DFT results

Calculations on gamma′-GaSe with r2SCAN+D4 yield a smallest energy separation to the next band among states near the valence band maximum of 1.29 eV, an effective hole mass m_h* along the direction of smallest mass of 0.15 m0, a maximum eigenvalue of the hole effective-mass tensor of 1.56 m0, a vertical energy spacing from the valence band edge to the next band below of 1.38 eV, an energy separation between the CBM and the opposite-spin conduction band edge of 0.00 eV and a magnitude of the exchange splitting of the valence band edge of 0.00 eV. In experiments on GaSe (phase not stated), the hole mass is 0.5 m_e (density-of-states, approximate value, p-type, Hall constant).